* interfacial Ge dangling bond (O₂Ge back-bonds) at the Ge(001)/GeO₂ interface, structural model 2, 1.1 Å into the amorphous GeO2 from interface 1, total charge 0, reaction: Ge-H + HF → Ge-F + H2: r2SCAN+rVV10 (remark: one path at one site in one model; not checked against measurements) energy of the initial state relative to the neutral passivated site alone and HF in the gas -0.46 eV, energy of the transition state relative to the neutral passivated site alone and HF in the gas 1.10 eV, energy of the final state relative to the neutral passivated site alone and HF in the gas -0.14 eV, reaction energy from separated reactants to separated products -0.61 eV
* a Ga dangling bond (backed by three N) near the interface of HfO2 on GaN(0001), 0.7 Å into the GaN from interface 1, the Ga face, (0001), of GaN against HfO2, total charge 0, reaction: Ga-H + HF → Ga-F + H2: HISS (remark: one path at one site in one model; not checked against measurements) energy of the initial state relative to the neutral passivated site alone and HF in the gas 0.08 eV, energy of the transition state relative to the neutral passivated site alone and HF in the gas 0.67 eV, energy of the final state relative to the neutral passivated site alone and HF in the gas -0.48 eV, reaction energy from separated reactants to separated products -0.95 eV